GaPt$_{8}$ (I4/mmm) by r2SCAN -> total magnetic moment per atom 0.0 μB/atom
GaInTe$_{3}$ (Cc) by PBEsol -> IR intensity of the strongest mode 130 km/mol per formula unit, total integrated infrared absorption intensity per unit volume 4.54 km/mol per Å³, IR intensity ratio I$_{max}$/ΣI 17 %, highest Γ-point phonon frequency without LO–TO splitting 216 cm⁻¹
rhombohedral C60 polymer (C) (R$\bar{3}$m) by strained cells' stresses (r²SCAN+rVV10) -> input longitudinal modulus for the AMSET calculation 110 GPa
GaBe$_{2}$AgS$_{4}$ (I$\bar{4}$2m), temperature: 300, mass of: S, mass: 79.0 by Boltzmann equation in r²SCAN, with S's mass set to 79 -> wave-like tunneling fraction of the lattice thermal conductivity at 300 K from the Boltzmann transport equation in r2SCAN with the mass of one element altered 1.57 %, Γ$_{4ph}$/Γ$_{total}$ of heat-carrying phonons at 300 K (r2SCAN, BTE, mass of one element changed) 13.6 %, phonon MFP at 50% κ$_{L}$ accumulation at 300 K from the r2SCAN BTE with the atomic mass of one element modified 75.9 nm, a-axis lattice thermal conductivity κ$_{lat}$ at 300 K with mass substitution on one element (r2SCAN, phonon BTE) 7.18 W/m-K, b-axis lattice thermal conductivity at 300 K (BTE, r2SCAN) with the atomic mass of one element changed 7.18 W/m-K, κ$_{ph}$ ∥ c (300 K, phonon BTE, DFT-r2SCAN, modified mass for one element) 6.02 W/m-K
LaNaSe$_{4}$ (P4/nbm) by r²SCAN+rVV10 -> κ$_{L}$ along the highest-κ direction at 300 K (r2SCAN, BTE) 1.95 W/m-K
Au$_{4}$CaGe$_{2}$ (Cmmm) by r2SCAN -> root-mean-square Fermi speed ⟨v_F²⟩^(1/2) 8.87 10⁵ m/s, intraband plasma frequency for a-axis polarisation 6.36 eV, plasma frequency along the b axis 6.20 eV, plasma frequency along the c axis 5.58 eV
Rh$_{2}$FeMn$_{3}$As$_{3}$ (Amm2) by r2SCAN -> largest atomic magnetic moment 3.99 μ_B, saturation magnetic polarisation J$_{s}$ 0.81 T, magnitude of the spin polarisation of the Fermi-level density of states 12 %, FM stabilisation energy against the most favourable competing order -5 meV per magnetic atom
AlGa$_{3}$P$_{4}$ (P$\bar{4}$3m), (100) face by r²SCAN+rVV10 -> surface energy 1.4 J/m^2
SnPd$_{2}$Ba$_{2}$ (Immm), (010) face by r²SCAN+rVV10 -> WF 3.0 eV
Al$_{2}$Ir$_{3}$Ti (P$\bar{3}$m1), (11$\bar{2}$0) face by r2SCAN -> surface energy 1.7 J/m^2
Ti$_{3}$P (P4$_{2}$/n), (111) face by r2SCAN -> WF 3.8 eV
Ta$_{2}$BaO$_{6}$ (P$\bar{3}$1m) by HSE06 -> theoretical band-gap energy 6.0 eV; vs experimental value: Ta2BaO6 (orthorhombic): band gap 4.1 eV
SnBe$_{2}$GeSb$_{4}$ (I$\bar{4}$) by HSE06 -> theoretical band-gap energy 0.6 eV
In$_{5}$NaS$_{8}$ (F$\bar{4}$3m) by r²SCAN+rVV10 -> ΔH$_{f}$ -0.8 eV/atom
Zr6RuO (R-3) by r2SCAN -> total magnetic moment per atom 0.0 μB/atom
SrTe3O8 (P42/m) by r2SCAN -> ΔH$_{f}$ -1.5 eV/atom
CrB-type AlHf (Cmcm), (041) face by r2SCAN -> WF 4.4 eV
CdKSb (P4/nmm) by r2SCAN -> atomic volume 32 A^3/atom
AlTi$_{3}$O (Pm$\bar{3}$m) by r2SCAN -> mass density 4.47 g/cm^3, formation energy ΔE$_{cp}$ relative to the most competing phases 85 meV atom⁻¹, cohesive energy per atom 5.40 eV/atom, total DOS at the Fermi energy 0.99 per eV per atom
AlI$_{3}$O$_{9}$ (P6$_{3}$), (10$\bar{1}$0) face by r2SCAN -> surface energy 0.5 J/m^2
InSc$_{2}$S (R$\bar{3}$m) by G0W0@r²SCAN -> G0W0 quasiparticle lifetime of electrons 2 eV above the Fermi level 4.88 fs, G₀W₀ IMFP for 2 eV electrons 1.3 nm, G₀W₀ IMFP for 5 eV electrons 0.6 nm, τ$_{h}$ at 2 eV (G₀W₀) 3.8 fs, hole IMFP at 2 eV (G0W0) 1.7 nm
Zr5Al2C3 (R-3m) by isotropic Eliashberg theory in r²SCAN -> T$_{c}$ (isotropic Migdal–Eliashberg) 0.0 K
AgZr$_{2}$ (I4/mmm), spin-orbit: if heavy by anisotropic Eliashberg theory in r²SCAN -> anisotropic Migdal–Eliashberg critical temperature T$_{c}$ (r²SCAN, SOC-corrected where applicable) 0.0 K
TbAuBi2 (P4/nmm) by r2SCAN -> mass density 12.33 g/cm^3, formation energy ΔE$_{cp}$ relative to the most competing phases 73 meV atom⁻¹, total DOS at the Fermi energy 0.33 per eV per atom
beta-VTeO4 (P21/c) by r²SCAN+U+rVV10 -> four-phonon contribution to the total scattering rate of heat-carrying phonons at 300 K (BTE, r2SCAN+U) 5.9 %, MFP above which phonons contribute half of κ$_{L}$ at 300 K from the Boltzmann transport equation with r²SCAN+U 32.4 nm
TiBaTeO$_{6}$ (P312) by r2SCAN -> mass density 4.98 g/cm^3, formation energy ΔE$_{cp}$ relative to the most competing phases -45 meV atom⁻¹, cohesive energy per atom 5.35 eV/atom
Cu2Al2Te3Se (C2) by HSE06 -> theoretical minimum direct band gap 2.04 eV
AlMg$_{2}$CuSe$_{4}$ (I$\bar{4}$2m), (110) face by r2SCAN -> surface energy 0.5 J/m^2
AlTl$_{2}$Ca$_{7}$O$_{2}$ (Cmmm), (100) face by r²SCAN+rVV10 -> surface energy 0.9 J/m^2
monoclinic TaLaO$_{4}$ by r2SCAN -> total magnetic moment per atom 0.0 μB/atom
InAgTeSe (Cc) by r²SCAN+rVV10 -> κ$_{L}$ along the highest-κ direction at 300 K (r2SCAN, BTE) 1.02 W/m-K
Cu$_{2}$Ca$_{5}$N$_{4}$ (P4/ncc) by r²SCAN+rVV10 -> theoretical band-gap energy 0.5 eV